Computed values

| crystal | method | remark | ΔE_seg (reference: same defect in bulk IrAl, negative = segregation favored) [eV] |
|---|---|---|---|
| in-plane migration of the substitutional S plus Ir-site vacancy pair along the Σ3 (111)[1-10] symmetric tilt boundary of IrAl with the CsCl structure | DFT (r2SCAN) | not checked against measurements | -1.74 |